## AlAgTi (#194)
HSE06 results
softest optical mode frequency at q = 0 (negative if unstable): 81.72 cm^-1

## Zn2BaSi2 (#164)
PET-OMat-S (machine-learned potential) results
softest optical mode frequency at q = 0 (negative if unstable): 43.93 cm^-1

## Ni3In2Ge (P6/mmm)
SevenNet-0 (machine-learned potential) results
softest optical mode frequency at q = 0 (negative if unstable): 71.11 cm^-1

## Mg2Ca2Sr2AsP3 (#8)
MACE-MPA-0 (machine-learned potential) results
softest optical mode frequency at q = 0 (negative if unstable): 70.21 cm^-1

## CdGeAsSb (Cc)
r²SCAN results
softest optical mode frequency at q = 0 (negative if unstable): 40.58 cm^-1

## xenon (Xe) (#194)
SevenNet-l3i5+D3(BJ) (machine-learned potential) results
softest optical mode frequency at q = 0 (negative if unstable): 14.15 cm^-1

## Sn2GePb5 (#6), +4.5% biaxial strain in (001), no Poisson relaxation
r²SCAN results
softest optical mode frequency at q = 0 (negative if unstable): 20.60 cm^-1

## MgLi2Br4 (#65)
HSE06 results
softest optical mode frequency at q = 0 (negative if unstable): 60.47 cm^-1

## V2MoTe6 (C2/m), -1.5% uniaxial strain along [010]
rVV10 results
softest optical mode frequency at q = 0 (negative if unstable): 54.40 cm^-1

## Sn2Zn2SrBa (#164)
r²SCAN results
softest optical mode frequency at q = 0 (negative if unstable): 59.33 cm^-1

## BN (P-6m2), +1.5% uniaxial strain along [0001], other dimensions held
vdW-DF-cx results
softest optical mode frequency at q = 0 (negative if unstable): 65.57 cm^-1

## HgCuAgGeSe4 (#82), ε_biax = -0.5% in the (100) plane
PBEsol results
softest optical mode frequency at q = 0 (negative if unstable): 23.95 cm^-1

## Pd3Ir (#221)
SevenNet-0 (machine-learned potential) results
softest optical mode frequency at q = 0 (negative if unstable): 68.49 cm^-1

## MgRuO4 (Pnc2), +1.6% biaxial strain in the (001) plane
SevenNet-0 (machine-learned potential) results
softest optical mode frequency at q = 0 (negative if unstable): 120.7 cm^-1

## LaZr2N3 (I4/mmm)
MACE-MPA-0 (machine-learned potential) results
softest optical mode frequency at q = 0 (negative if unstable): -126.6 cm^-1

## GeBiTe3 (#148)
HSE06+D3(BJ) results
softest optical mode frequency at q = 0 (negative if unstable): 31.58 cm^-1

## Ag2CaSiSTe3 (#8)
r2SCAN+D3(BJ)-ATM results
softest optical mode frequency at q = 0 (negative if unstable): 10.80 cm^-1
average ε∞: 7.412
n_avg (long-wavelength limit, mean over directions): 2.722

## Li2TeIBr5 (#8), ε_[100] = +2%, uniaxial
rVV10 results
softest optical mode frequency at q = 0 (negative if unstable): 55.32 cm^-1

## Sn3Si4Ge7 (#160)
PET-MAD-S 1.6 (machine-learned potential) results
softest optical mode frequency at q = 0 (negative if unstable): 30.16 cm^-1
orientation-averaged phonon thermal conductivity at 300 K: 19.62 W/(m·K)
κph(300 K) perpendicular to the c axis: 24.15 W/(m·K)
lattice thermal conductivity κL along c at 300 K: 10.57 W/(m·K)
average κL at 300 K (isotopically pure): 22.35 W/(m·K)

## SrSnF6 (P312), +3.6% shear strain between [11-20] and [1-100]
r²SCAN results
softest optical mode frequency at q = 0 (negative if unstable): 50.94 cm^-1
average ε∞: 1.974
n_avg (long-wavelength limit, mean over directions): 1.405

## Sr3PbO4 (Amm2), +1.5% biaxial strain in the (100) plane
r²SCAN results
softest optical mode frequency at q = 0 (negative if unstable): -118.7 cm^-1
average ε∞: 4.769
n_avg (long-wavelength limit, mean over directions): 2.184

## TlAu2Y (#225)
r²SCAN results
softest optical mode frequency at q = 0 (negative if unstable): 67.01 cm^-1

## W3Te4 (#176), ε = +3% along [1-100], all other strain components zero
r²SCAN results
softest optical mode frequency at q = 0 (negative if unstable): 36.66 cm^-1

## SiGe13 (#119)
PBEsol results
softest optical mode frequency at q = 0 (negative if unstable): 49.16 cm^-1
orientation-averaged phonon thermal conductivity at 300 K: 31.76 W/(m·K)
κph(300 K) perpendicular to the c axis: 36.43 W/(m·K)
average κL at 300 K (isotopically pure): 34.90 W/(m·K)